Simulation summary

compound; symmetry; system; theory; harmonic frequency shift on replacing the defect's hydrogen with deuterium [cm^-1]; harmonic isotopic frequency ratio ω_H/ωD (D substituted for the H atom of the defect); ¹⁶O → ¹⁸O isotope shift of the harmonic frequency for an O atom 2.28 Å from the defect H atom [cm^-1]
monoclinic ordered Hf₀.₅Zr₀.₅O₂; Pc; H–Al complex (Hᵢ–Al_Hf), polar orthorhombic phase, Hf and Zr in alternate (001) planes, charge -2, C1 symmetry, local vibrational mode: the 3rd highest of 3; DFT (r2SCAN); -280.7; 1.347; -1.8